Calculated properties

With transition-state theory on ωB97M-V//PBE0-D3(BJ), we obtain for the gas-phase reaction B(NiPr2)3 → BH(NiPr2)2 + iPrN=CMe2 (remark: not checked against measurements) a log10 of the high-pressure-limit rate constant in s⁻¹ at 200 °C of -14.4, a log10 of the high-pressure-limit rate constant in s⁻¹ at 300 °C of -9.4 and a log10 of the high-pressure-limit rate constant in s⁻¹ at 400 °C of -5.9.
With transition-state theory on PBE0-D3(BJ), we obtain for the gas-phase reaction AlCl2(OMe) → AlHCl2 + HCHO (remark: not checked against measurements; the saddle lies below the separated products) a log10 of the high-pressure-limit rate constant in s⁻¹ at 200 °C of -7.2, a log10 of the high-pressure-limit rate constant in s⁻¹ at 300 °C of -3.7 and a log10 of the high-pressure-limit rate constant in s⁻¹ at 400 °C of -1.1.